Calculated properties

DFT (r2SCAN) run on monoclinic lead tin oxide (PbSnO3) in C2/m, no. 12 finished: median of the optical transition energies = 6.883 eV
HSE06+D3(BJ) run on Co2AsTe2 in P63/mmc, sheet, 2 layers finished: D(E) averaged from about 0.2 eV below to about 0.2 eV above EF = 0.172 states/eV per atom
DFT (r2SCAN) run on Hf4Bi2SbP in P-3m1 finished: D(E) averaged from about 0.4 eV below to about 0.4 eV above EF = 0.299 states/eV per atom
hybrid DFT (HSE06) run on orthorhombic Nb2W2Mo intermetallic in Fmm2, no. 42, (110) slab, d_slab = 9.1 Å finished: calculated band-gap energy = 0.0 eV